Crystal & Space group & System & Theory & Remark & Result \\
\hline
loss of one H atom from adsorbed CH3N(CH)CH2 to the Al/Ru-terminated RuAl(110) surface, leaving CH3N(CH)CH* and H* & - & - & harmonic transition-state theory on RPBE//rev-vdW-DF2 & - & log₁₀ of the forward rate constant k_f (s⁻¹) at 200 °C 8.1; log₁₀ of the forward rate constant k_f (s⁻¹) at 300 °C 8.9; log₁₀ of the forward rate constant k_f (s⁻¹) at 400 °C 9.5; base-10 logarithm of the per-site reverse rate constant in s⁻¹ at 300 °C and unit coverages 5.0 \\
elementary step SiH2I2* → SiH2I* + I* on CoSi(100) (Co/Si termination, CH2CHCH2 precoverage 3.4 nm⁻²) & - & supercell area of 1.17 nm² & harmonic transition-state theory on r²SCAN+rVV10//rev-vdW-DF2 & the same calculation in rev-vdW-DF2 missed its lab check on clean surfaces' barriers; the barrier may be too high, as the path starts above the reactants' lowest state; the layer rearranges into a higher form than its reference, and a lower one may exist; the slab's lower magnetic state isn't used & common logarithm of the reaction probability per surface collision from the gas phase at 300 °C, layer blocking not included 0.0 \\
gaseous GeCl4(PMe3) & - & name: tetrachloro(trimethylphosphine)germanium & binary-encounter-Bethe (BEB) theory on Hartree-Fock orbitals with an ωB97M-V threshold & this method missed its lab check & maximum total ionisation cross section by electron impact 26.6 Å² \\
hexagonal La2O3 & - & Au substituting for La, μ_i = μ_i(pure element) for every species & rev-vdW-DF2 with HSE06 band edges & not checked against measurements & midgap formation energy 8.02 eV; stable charge state q at midgap E_F -2 e \\
extra Ir atom in ordinary-density amorphous SiO2 built by bond switching & - & lowest-energy site per supercell, averaged over supercells & r²SCAN+rVV10 on r²SCAN geometries & not checked against measurements; the glass is a bond-switching model & (2+/+) double donor level above the valence band 1.20 eV; (+/0) donor level above the valence band 2.36 eV; (0/−) acceptor level above the valence band 4.24 eV \\
Pca2_1 Hf0.5Zr0.5O2(001) ferroelectric capacitor with TiC(110) top and bottom electrodes in short circuit & - & 8 cation planes thick, ordered alloy, rock-salt TiC strained to fit the film, single domain, polarization counted from cubic fluorite & PBEsol with a finer k-mesh on r²SCAN+rVV10 geometries & the same calculation in HSE06 missed its lab check; an electrode reconstructed; an interface reacted & n-type Schottky barrier with polarisation pointing away from the interface 1.59 eV; Schottky barrier for electrons Φ_Bn (P toward the contact) 1.08 eV; p-type SBH (polarization away from the interface) 2.45 eV; depth of the valence-band maximum below the electrode Fermi level (P toward the interface) 2.96 eV \\
cubic diamond (C) & - & B substitutional adjacent to a Sn substitutional, charge 0, spin 1/2, about C3v symmetry, nucleus: C with 4 C at 1.52 to 1.54 Å, 3.62 Å from the atom with the most spin, mean of 3 alike & PBEsol on HSE06 geometries & - & A_iso(¹³C) 13.3 MHz; dipolar ¹³C hyperfine coupling constant T (A∥ = a_iso + 2T) 2.18 MHz; site spin magnetisation (Voronoi-cell integration) 0.016 electrons \\
SiO2/Si(001) stack & - & O atom (bonded to 2 Si at 1.59 to 1.66 Å with an angle of 152°; 3.5 Å from the defect's centre; 0.7 Å into the Si from the interface) at P on Si's site with added H (charge +2; 2.7 Å into the Si from the interface) in a stack & r²SCAN ΔSCF on HSE06 geometries & atoms' shifts narrowly missed their lab check; one small model of the interface & O 1s chemical shift relative to the same atom in the absence of the defect 1.31 eV \\
bare (100) surface of TiN & - & ordered monolayer of the phosphonic acid C6H6F9O3P (R-PO(OH)2 → RPO3H* + ½ H2, R = 1H,1H,2H,2H-perfluorohexyl), molecules packed at 3.74 per nm², 2 to a cell & BEEF-vdW on rev-vdW-DF2 geometries & this kind of calculation missed its lab check; such changes were mostly too negative & WF shift vs. uncoated substrate 2.30 eV \\
ZnGaInO4 & P2/m & W substituting for In adjacent to a vacancy on the In sublattice, Ga and Zn ordered in rows, charge -1, spin 1/2, on the In site with 6 O at a mean 2.19 Å and the In site with 6 O at a mean 2.19 Å, about C1 symmetry, nucleus: In with 6 O at 2.09 to 2.25 Å, 3.27 Å from the atom with the most spin & r²SCAN on HSE06 geometries & sensitive to the k-mesh & e²Qq/h of ¹¹⁵In 163 MHz; site spin magnetisation (Voronoi-cell integration) 0.027 electrons \\
(001)-oriented polar orthorhombic Hf0.5Zr0.5O2 (space group Pca2_1) between short-circuited tantalum-terminated TaN(111) electrodes & - & 8 cation planes thick, ordered alloy, rock-salt TaN strained to fit the film, abrupt single-domain model, polarization counted from cubic fluorite, with 1/2 O removed and 1/2 F added for each outermost cation at its top interface, polarized away from the top interface & RPBE on r²SCAN+rVV10 geometries & not checked against measurements & normal component of the electric field within the film (negative if directed against the polarisation) 3.0 MV/cm \\
AlTi2C & P63/mmc & vacancy-mediated migration of Sc, Al-site substitutional–vacancy pair, vacancy also on the Al site & RPBE on r²SCAN geometries & the same calculation in r2SCAN missed its lab check; a structure wasn't relaxed in its final electronic state; diffusion in real samples may be far faster & activation energy of diffusion with equilibrium vacancies, referenced to bulk Al 3.70 eV \\
P adsorbed on Si/Ti-terminated Ti5Si3(0001) & - & phosphorus in the energetically favored site, area density 2.1 nm⁻² & RPBE on rescaled rev-vdW-DF2 geometries & the same calculation in rev-vdW-DF2 missed its lab check on pure metals & reaction energy ΔE of PH3(g) → P(ads) + 3/2 H2(g) (ΔE < 0 exothermic) -1.63 eV \\
quartz (SiO2) & P3221 & Hf substituting for Si adjacent to F in an interstitial position, total magnetization (μB): 1 for q = 0, 0 for q = -1, metastable minimum for q = 0 & DFT-r2SCAN & - & total mass-weighted distortion ΔQ (0/-1) 3.56 amu^½ Å; maximum displacement of any atom between the q = 0 and q = -1 geometries 0.38 Å \\
porous carbon-doped oxide (SiCOH) with a methyl-to-silicon ratio of 2:3 (Si27C18O45H54 supercell) & - & one NO molecule & rev-vdW-DF2 on r²SCAN+rVV10 geometries & not checked against measurements; the glass is a bond-switching model; the search can miss sites where the gas takes an electron or reacts; in some cells the top is approximate, as no saddle converged, or a lower path may be missing & activation energy for permeation, from the gas phase to the top of the easiest path through the glass (median of 5 cells) -0.14 eV; median of E_TS − E_min for diffusion over 5 cells (TS: highest point of the easiest path through the glass, min: lowest-energy site) 0.10 eV \\
amorphous In-Zn oxide (In:Zn = 1:2) & - & Zn atom (bonded to 4 O at 1.91 to 2.00 Å), defect-free, quenched sample 7 & LAK on r²SCAN geometries & such values missed their lab check; a learned potential made the glass & ⁶⁷Zn quadrupolar coupling constant C_Q 21.3 MHz \\
the reaction MoO2Br2* → MoO2Br* + Br* on Mo/Si-terminated tetragonal MoSi2(110) & - & - & RPBE//rev-vdW-DF2 & it probably has a faster way to split & activation energy from the adsorbed reactant 0.19 eV; transition-state energy relative to the gas-phase reactant -1.95 eV \\
sapphire (Al2O3) & - & Ni in an interstitial position, charge +2, spin 1, about S6 symmetry, nucleus: Al with 6 O at 1.82 to 1.98 Å and 1 Ni at 2.24 Å, 2.24 Å from the atom with the most spin, mean of 2 alike & DD-PBE0 on HSE06 geometries & the isotropic part lacks core polarization & isotropic component of the aluminum-27 hyperfine interaction -5.28 MHz; b(²⁷Al) = (A_∥ − A_iso)/2 1.15 MHz \\
Si–N bond cleavage in Si(NH2)(OH)2-N(SiH3)2 (a silicon nitride cluster model) by OH⁻ with N(CH3)4⁺ in aqueous solution & - & reactants plus 3 explicit H2O, preformed etchant complex conc. 1 M, associative mechanism & LC-ωPBE-D3(BJ)/SMD//B3LYP-D4 & this method missed its lab check & free-energy change at 25 °C on going from the separated reactants to the fourth transition state (in which Si–N breaks and H is transferred) 49.2 kJ/mol; Gibbs free energy of the product complex relative to the separated reactants at 25 °C -27.4 kJ/mol \\
indium gallium oxide (amorphous, 2 In per 1 Ga) & - & O atom (bonded to 2 In and 2 Ga; 3.95 Å from the defect) at an O vacancy (charge 0; the missing O was bonded to 3 In; nearest metals In at 1.7 Å, In at 2.0 Å, In at 2.2 Å, In at 3.2 Å and In at 3.3 Å) & DFT-r2SCAN & such values missed their lab check; a learned potential made the glass; the sign means little, as η is near 1 & ¹⁷O quadrupole coupling constant (C_Q) 2.56 MHz; EFG asymmetry parameter η 0.90 \\
IrCp adsorbed on Ir(100) & - & - & r²SCAN+rVV10//rev-vdW-DF2 & the same calculation in rev-vdW-DF2 missed its lab check & formation energy, ΔE_form, using solid Ir, CH4 gas and H2 gas as references 4.31 eV \\
ZrSi2 & Cmcm & P trapped at a vacancy of Si, the lowest of the inequivalent Si sites, P next to 2 Si and 6 Zr, including the vacancy's formation, P taken from P2 gas, removed Si referred to the pure element & RPBE on rescaled r²SCAN geometries & not checked against measurements & solution energy without ZPE correction -0.64 eV; solution energy with zero-point vibrational energy (ZPVE) evaluated at the r2SCAN level -0.61 eV \\
Ge(110) surface with each topmost Ge atom bonded to one H atom & - & etch step (*Ge)(*GeH)2GeCl + Cl2(g) → (*Ge)(*GeH)GeCl2 + *GeHCl (Cl2 breaking the Ge-Ge chain bond), cell area 1.36 nm² & r²SCAN+rVV10 & a ligand bridges two atoms, which the equation doesn't show; other bonds change too & ZPE correction to ΔE_rxn (product relative to separated reactants) 0.00 eV \\
baddeleyite-type HfO2 & - & Sc substituting for Hf adjacent to Si substituting for Hf, charge state 0, total spin 1/2, approximate point group C1 & DFT-HSE06 & a lower, rearranged state exists & combined contribution of all hafnium atoms to the net spin magnetisation -0.02 electrons; combined contribution of all oxygen atoms to the net spin magnetisation 1.02 electrons; combined contribution of all scandium atoms to the net spin magnetisation 0.00 electrons; combined contribution of all silicon atoms to the net spin magnetisation 0.00 electrons \\